DFT results

Calculations on BeK2S2 (Ibam) with r2SCAN+rVV10 yield a shear modulus μ of 16 GPa and a modulus of elasticity in tension of 41 GPa.
Calculations on O6Sn2Ti (P42/mnm) with AFQMC on the volume (with the RPA's size correction) yield an AFQMC bulk modulus of 221.7 GPa, an AFQMC atomic volume of 11.44 Å3/atom and a relative change in cell volume on going from DFT to auxiliary-field QMC of -0.8 %.
With DFT (r2SCAN), we obtain for CGaTi2 MAX phase (P63/mmc) an enthalpy of formation of -0.85 eV/atom.
Calculations on L12 AuFe3 with DFT (r2SCAN) yield a magnetic moment of 2.19 Bohr magnetons per atom.
Calculations on Br2ClSc (C2/m) with diffusion Monte Carlo on cohesion (with LDA's fixed nodes) yield a cohesive energy E_coh from diffusion quantum Monte Carlo of 4.20 eV/atom.
Calculations on Zr3Zn (Pm-3m) with DFT (r2SCAN) yield a V/N of 20.5 Å3/atom.
With HSE06+D3, we obtain for Hg5STe4 (R3m) a magnetic moment of 0.00 Bohr magnetons per atom.
With DFT (r2SCAN), we obtain for Ba2Ta2O7 (Cmcm) a mass per unit volume of 7.64 g/cm³, an energy relative to competing phases of 14 meV per atom and an E_coh of 6.92 eV/atom.
With DFT (r2SCAN), we obtain for VCo5 (Cmmm) a mass per unit volume of 8.66 g/cm³, an energy relative to competing phases of 55 meV per atom, an E_coh of 4.71 eV/atom and a DOS at the Fermi level of 0.76 per eV per atom.
Calculations on BaCoH6Na (F-43m) with DFT (r2SCAN) yield a V/N of 12.1 Å3/atom.
Calculations on AlFe2Sm (Pmma) with DFT (r2SCAN) yield a mass per unit volume of 6.71 g/cm³, an energy relative to competing phases of 23 meV per atom and a DOS at the Fermi level of 0.45 per eV per atom.
With r2SCAN+U, we obtain for Ba2O7V2 (P-1) (remark: not an altermagnet) a transport spin polarization for the optimal current direction of 0.00 %, a maximum altermagnetic splitting ΔE_max of 0.00 eV and an average altermagnetic spin splitting of 0.000 eV.